Crystal	Space group	System	Method	Remark	Zirconium-91 principal hyperfine coupling (smallest in magnitude) [MHz]	A(⁹¹Zr) principal value (middle in magnitude) [MHz]	⁹¹Zr hyperfine interaction tensor eigenvalue of greatest magnitude [MHz]
monoclinic ZrO2	P21/c	interstitial Zr, charge +1, spin 1/2, about C1 symmetry, nucleus: Zr with 7 O at 2.05 to 2.28 Å, 5.32 Å from the atom with the most spin	HSE06 hybrid DFT	hardly checked against measurements for such a metal; much of the isotropic part may be the PAW potential's error; the isotropic part is numerically unsure by about 3 MHz; the orbital term is left out, and may be large; the isotropic part lacks core polarization	-5.86	-6.00	-7.41
HfZrO4	Pc	Cu on Hf's site, polar orthorhombic phase, Hf and Zr in alternate (001) planes, charge +2, spin 3/2, about C1 symmetry, nucleus: Zr with 7 O at 2.02 to 2.27 Å, 4.8 Å from the atom with the most spin	HSE06 hybrid DFT	hardly checked against measurements for such a metal; a lower, rearranged state exists; the isotropic part is numerically unsure by about 3 MHz; the isotropic part lacks core polarization	4.29	4.60	4.90